Computed values

argutite (germanium(IV) oxide), Mo substituting for Ge, charge +1, spin 1/2, about D2h symmetry, nucleus: Ge with 6 O at 1.87 to 1.94 Å, 3.47 Å from the atom with the most spin, mean of 4 alike by DD-PBE0 on HSE06 geometries => nuclear quadrupole coupling constant C$_Q$ of ⁷³Ge 18.6 MHz, Voronoi atomic spin population ρ 0.005 electrons